Simulation summary

Ru in an interstitial position in zinc blende GeSi was studied in r²SCAN with HSE06 band edges (remark: a lower state may be missing; such peaks were too low in GaN), where its peak emission energy Eem for electron capture at charge +1 (if radiative) equals 0.87 eV.
Within r²SCAN+rVV10, P42/nmc tetragonal Hf₀.₅Zr₀.₅O₂, Zn on 3.12% of cation sites, compensating O vacancies on 1.56% of O sites (clamped to the polar phase's (001) plane at +2% biaxial strain, in its own lowest orientation, one quasi-random Zr16Hf15ZnO63 cell) (remark: the tetragonal cell is distorted, and is tetragonal only on average) is found to have an average Bader charge of Zn of 1.34 e, an average Bader charge of Hf of 2.73 e, an average Bader charge of Zr of 2.69 e and an average Bader charge of O of -1.35 e.
Ru (P6₃/mmc) (in shear on (11-22) along [11-2-3], other stresses relaxed) was studied in r2SCAN, where its modulus of rigidity at low strain equals 220 GPa.
the Σ5 (310)[001] symmetric tilt grain boundary in rock-salt TiN was studied in PBEsol + Landauer transport (remark: the same calculation in r2SCAN missed its lab check on pure metals' clean boundaries), where its areal resistance equals 1.49 fΩ m², its mean reflection coefficient for electrons equals 63.9 % and its Landauer–Büttiker conductance per unit area equals 0.4294 ×10¹⁵ S/m².
The jump of one host Pd atom into a neighboring Pd vacancy in PdSi (Pnma) (2.88 Å jump with fractional vector -0.5, 0, 0.12) was studied in PBEsol (remark: not checked against measurements), where its migration barrier equals 2.37 eV.
Within r2SCAN, the bcc molybdenum (110) junction with a 15-atomic-plane Ta-terminated rock-salt TaN(111) liner (listed from the bottom up, matched at 6:5:6 surface cells, strained by up to 0.9%, each crystal's close-packed rows turned from the last one's by 19° then 19°) (remark: an idealized interface; a layer is distorted or partly rebuilt) is found to have an interlayer gap between the TaN and the upper Mo of 2.39 Å, a nearest-neighbor N-Mo distance (shortest) across the upper TaN/Mo interface of 3.75 Å and a nearest-neighbor Ta-Mo distance (shortest) across the upper TaN/Mo interface of 2.63 Å.
Within PBEsol (partly with r²SCAN force constants) + T-matrix and Boltzmann transport, Li on Be's site in wurtzite BeO (P63mc) (charge -1, no free-carrier scattering, 1e20 defects/cm³) (remark: the same calculation in r2SCAN missed its lab check on dopants that give free carriers) is found to have a mean phonon-defect scattering rate at 3 THz (mass perturbation only) of 0.0027 ns⁻¹, a mean phonon-defect scattering rate at 4 THz (mass perturbation only) of 0.0086 ns⁻¹, a mean phonon-defect scattering rate at 6 THz (mass perturbation only) of 0.044 ns⁻¹, a mean phonon-defect scattering rate at 8 THz (mass perturbation only) of 0.15 ns⁻¹, a mean phonon-defect scattering rate at 12 THz (mass perturbation only) of 1.1 ns⁻¹ and a mean phonon-defect scattering rate at 16 THz (mass perturbation only) of 0.98 ns⁻¹.
Within r2SCAN, Ta in an interstitial position in monoclinic HfO₂ (net spin 1 μB at charge +2 and 0 μB at charge +1) is found to have a configuration coordinate displacement ΔQ for the +2/+1 transition of 2.48 amu^½ Å and a maximum atomic displacement between charge states +2 and +1 of 0.13 Å.
Sb at a substitutional site adjacent to C in an interstitial position in c-Si (charge -1, atom: C with 3 Si at 1.77 to 1.79 Å, part of the defect) was studied in r²SCAN ΔSCF (remark: such values missed their lab check; one k-point can split like atoms by about 0.3 eV), where its C 1s core-level shift with respect to C_Si in the 0 charge state equals -2.95 eV, its C 1s BE shift due to initial-state effects, relative to the C-on-Si defect at q = 0 equals -2.89 eV and its final-state contribution to the C 1s core-level shift relative to C on the Si site in charge state 0 equals -0.06 eV.
Within PBEsol, Al₅Mo (R3̄c) (remark: not checked against measurements) is found to have a G/A (ballistic) across (0001) of 0.378 ×10¹⁵ S/m², a G/A (ballistic) across (101̄0) of 0.344 ×10¹⁵ S/m², a G/A (ballistic) across (112̄0) of 0.340 ×10¹⁵ S/m², a G/A (ballistic) across (101̄1) of 0.346 ×10¹⁵ S/m² and a ballistic conductance per area, mean over all planes of 0.350 ×10¹⁵ S/m².
An In atom (neighbours O at 2.06, 2.07, 2.07 and 2.13 Å; nearest metal In at 3.24 Å; 2.23 Å from the defect) at an O vacancy (charge +2; the missing O was bonded to 3 In; nearest metals In at 2.2 Å, In at 2.5 Å, Ga at 2.7 Å, Zn at 2.7 Å and Zn at 2.8 Å) in amorphous oxide with a metal composition of In:Ga:Zn = 2:1:1 was studied in r²SCAN ΔSCF (remark: not checked against measurements; a learned potential made the glass; includes a lasting rearrangement of the glass; without the cell's charged background, about 0.2 eV higher per unit of positive charge), where its ΔEB(In 3d) with respect to the pristine-film In average equals 0.67 eV.
the reaction TiCpCl* → Ti(Cp)* + Cl* on Al-terminated γ-TiAl(110) was studied in harmonic transition-state theory on RPBE//rev-vdW-DF2 (remark: may include the slab's own magnetism), where its log10 of the forward rate constant in s⁻¹ at 200 °C equals 8.6, its log10 of the forward rate constant in s⁻¹ at 300 °C equals 9.4, its log10 of the forward rate constant in s⁻¹ at 400 °C equals 9.9 and its base-10 logarithm of the per-site reverse rate constant in s⁻¹ at 300 °C and unit coverages equals 9.7.